| compound | system | method | remark | isotropic ¹⁷O hyperfine coupling [MHz] | principal ¹⁷O hyperfine value (smallest in size) [MHz] | principal ¹⁷O hyperfine value (middle in size) [MHz] | principal ¹⁷O hyperfine value (largest in size) [MHz] |
|---|---|---|---|---|---|---|---|
| amorphous InGaZnO4 of low density (5.24 g/cm³) | O atom (neighbours Ga at 1.82 Å (which has 3 O), Zn at 2.01 Å (4 O), In at 2.06 Å (6 O); 2.92 Å from the defect) at an O vacancy (charge +1; the missing O was bonded to 1 Ga and 2 Zn; nearest metals Ga at 1.8 Å, Zn at 2.0 Å, Zn at 2.2 Å, Zn at 3.0 Å and Ga at 3.6 Å) | HSE06 on r²SCAN geometries | not checked against measurements; a learned potential made the glass; this form is never the stable one in HSE06 | -55.3 | -36.3 | -36.9 | -92.5 |